Crystal & Symmetry & Case & experiment & Method & Remark & Result \\
\hline
tungsten hafnium tin sulfide (W$_{2}$HfSnS$_{8}$) & Pmm2, #25 & - & - & DFT-LDA & - & density of states within about 0.4 eV of the Fermi level 0.426 states/eV per atom \\
Ti$_{2}$CN & R$\bar{3}$m, #166 & - & - & GGA-PBEsol & - & lattice constant a 3.007 Å; lattice constant c 29.46 Å \\
α-CrSr$_{2}$O$_{4}$ & - & aluminum on the chromium site, 1 of 5 replaced & - & GGA-PBEsol & - & density of states within about 0.4 eV of the Fermi level 0.315 states/eV per atom; spin polarisation near the Fermi level 94.63 %; net spin moment of the cell 6.998 μB; largest spin moment on one atom 1.326 μB \\
In2AlP2Sb & Imm2 & (010) surface, 10.6 Å film & - & GGA-PBEsol & - & surface energy 0.7 J/m² \\
Al2B2PN3 & P-6m2 & - & - & DFT-LDA & doubtful: it includes the strain energy of another functional's geometry & formation energy 0.8 eV per atom \\
zirconium titanium nitride (Zr$_{3}$TiN$_{2}$) & Amm2, #38 & - & - & GGA-PBE & - & density of states within about 0.2 eV of the Fermi level 0.522 states/eV per atom; shear modulus (Hill average) 92.13 GPa; Young's modulus (Hill average) 235.9 GPa \\
TiHf$_{2}$CN$_{2}$ & P3m1, #156 & - & - & r²SCAN & - & density of states within about 0.4 eV of the Fermi level 0.289 states/eV per atom \\
Zn$_{5}$CdS$_{3}$Se$_{3}$ & P3m1, #156 & neutral zinc monovacancy (site 3 of 5), 36-atom supercell, elemental reference states & - & r²SCAN & - & formation energy 4.3 eV \\
zinc-blende AlAs & F$\bar{4}$3m, #216 & neutral antisite aluminum on the arsenic sublattice, periodic cell with 32 atoms & undoped AlAs (cubic, F-43m): band gap = 2.16 eV (indirect) & GGA-PBE & - & calculated widest gap near the Fermi level 0.547 eV; calculated gap between filled and empty levels 0.000 eV \\
hexagonal CdTe(11$\bar{2}$0) slab & - & film thickness 6.9 Å & - & SCAN & doubtful: it includes the strain energy of another functional's geometry & surface energy 0.3 J/m² \\
3R-MoSSe & - & two-dimensional structure, 2 layers thick & - & SCAN & doubtful & electron affinity 3.7 eV \\
tantalum tungsten molybdenum nitride (TaW$_{2}$MoN$_{4}$) & P$\bar{3}$m1, #164 & vanadium on the tantalum site, 1 of 4 replaced & - & r²SCAN+rVV10 & doubtful: it includes the strain energy of another functional's geometry & substitution energy -0.4 eV \\
wurtzite GaN(10$\bar{1}$0) slab & - & film thickness 8.4 Å & - & optB88-vdW & doubtful: it includes the strain energy of another functional's geometry & surface energy 1.8 J/m² \\
yttrium scandium aluminum oxide (YScAl$_{2}$O$_{6}$) & R3, #146 & - & - & SevenNet-l3i5 (machine-learned potential) & - & transverse speed of sound in a polycrystal 4.352 km/s; elastic Debye temperature 652.5 K \\
tin oxide (SnO$_{2}$) & - & (001)-oriented slab, ~8 Å thick, outermost Sn replaced by Si & - & GGA-PBE & - & ionization energy 7.7 eV \\
4Hb-TaSe$_{2}$ & P6$_{3}$/mmc, #194 & two-dimensional structure, thickness 1 layer & - & r²SCAN & - & density of states within about 0.2 eV of the Fermi level 0.564 states/eV per atom \\
gallium carbide (Ga$_{13}$C$_{2}$) & - & (0001)-oriented slab, ~12 Å thick, outermost Ga replaced by Al & - & revPBE & - & electron affinity 3.1 eV \\
scandium indium gallium oxide (Sc$_{2}$InGaO$_{6}$) & R3, #146 & neutral antisite gallium on the scandium sublattice (site 1 of 2), periodic cell with 40 atoms & - & GGA-PBEsol & - & mean outward shift of the defect site's first shell of neighbours -0.069 Å; largest shift of a host atom 0.089 Å \\
cobalt nickel silicide (CoNiSi$_{4}$) & P4/mmm, #123 & (101) facet, film thickness 9.3 Å & - & PW91 & - & density of states within about 0.2 eV of the Fermi level 0.231 states/eV per atom \\
GeSiO$_{4}$ & C222$_{1}$, #20 & neutral silicon monovacancy, 24-atom supercell, elemental reference states & - & GGA-PBEsol & - & formation energy 14.9 eV \\
indium phosphide (InP) & - & (110)-oriented slab, ~8 Å thick, outermost In replaced by Y & - & GGA-PBE & - & electron affinity 3.8 eV \\
tantalum titanium vanadium boride (Ta$_{2}$TiVB$_{4}$) & P2/m, #10 & - & - & GGA-PBEsol & - & lattice constant a 5.432 Å; lattice constant b 3.169 Å; lattice constant c 5.486 Å; density 9.408 g/cm³; mean distance to the nearest neighbour 2.204 Å; mean distance from V to its 6 nearest neighbours 2.178 Å \\
sodium zirconium fluoride (Na$_{3}$ZrF$_{8}$) & Cmcm, #63 & neutral fluorine monovacancy (next to 1 Na and 1 Zr), 24-atom supercell, elemental reference states & - & BLYP & doubtful: it includes the strain energy of another functional's geometry & formation energy 1.0 eV \\
Mg$_{8}$SiGe$_{3}$ & Pm$\bar{3}$m, #221 & neutral antisite silicon on the germanium sublattice, 24-atom supercell, elemental reference states & - & GGA-PBE & - & formation energy 0.4 eV \\
iron cobalt selenide (FeCo$_{8}$Se$_{8}$) & Fm$\bar{3}$m, #225 & - & - & r²SCAN & doubtful: it includes the strain energy of another functional's geometry & formation energy -0.2 eV per atom \\
lead telluride (PbTe) & P6$_{3}$/mmc, #194 & (010) facet, film thickness 7.7 Å & - & GGA-PBEsol & - & surface energy 0.3 J/m² \\
TiVO4 & Cmmm & - & - & vdW-DF2 & - & density of states within about 0.2 eV of the Fermi level 0.501 states/eV per atom; spin polarisation near the Fermi level 99.97 %; largest spin moment on one atom 0.947 μB \\
ordered PbTe$_{0.25}$S$_{0.25}$Se$_{0.5}$ & I4/mmm & - & - & r²SCAN & - & volume 30 Å³ per atom \\
SnPbSSe & R3m, #160 & neutral antisite selenium on the tin sublattice, 28-atom supercell, elemental reference states & - & GGA-PBE & - & formation energy 1.8 eV \\
alpha-CsHF$_{2}$(100) slab & - & film thickness 6.1 Å & - & HSE06@PBE & - & calculated smallest direct gap 8.387 eV \\
L12-ordered PtFe$_{3}$(111) slab & - & film thickness 8.5 Å & - & GGA-PBE & doubtful & density of states within about 0.2 eV of the Fermi level 1.208 states/eV per atom \\
Bi2Te3-type In$_{2}$Te$_{3}$(11$\bar{2}$0) slab & - & film thickness 6.4 Å & - & PET-OMAD-S (machine-learned potential) & - & surface energy 0.4 J/m² \\